Simulation summary

Task: estimate the optB88-vdW result for thortveitite-type YPS.
Answer: calculated E_gap 4.79 eV

Task: estimate the r2SCAN meta-GGA result for V(As)× (site 2 of 2) in trigonal Cs₃As₅O₉ (P31m) (periodic cell with 34 atoms).
Answer: total spin magnetic moment of the cell 1 Bohr magnetons and largest single-site spin moment (m_max) 0.500 Bohr magnetons

Task: estimate the WC result for Liᵢ× in monoclinic ordered Ga₀.₇₅Al₀.₂₅As (Pm) (32-atom supercell, referenced to the pure elements) (remark: doubtful: it includes the strain energy of another functional's geometry).
Answer: energy of formation 0.03 eV

Task: estimate the r2SCAN meta-GGA result for a (010)-oriented orthorhombic copper germanium selenide surface (Imm2) (17.8 Å thin film) (remark: doubtful).
Answer: average DOS within approximately ±0.2 eV of the Fermi level 0.135 states/eV per atom